DFT results

(010) orthorhombic ordered Hf0.5Ti0.5O2 surface in P21212, 5.1 Å slab | PET-OMat-S (machine-learned potential) | surface energy 1.0 J/m2
monoclinic Cr2TiS4 (chromium titanium sulfide) in C2/m, (001) surface, 10.6 Å slab | GGA-PBEsol | net magnetic moment 0.4 μB/atom
TaNbAsP in Imm2, (010) surface, 5.1 Å film | rev-vdW-DF2 (remark: doubtful: it includes the strain energy of another functional's geometry) | surface energy 2.8 J/m2
(001) monoclinic MoW2Si4Ge2 surface in C2, 6.7 Å slab | HSEsol | work function 4.5 eV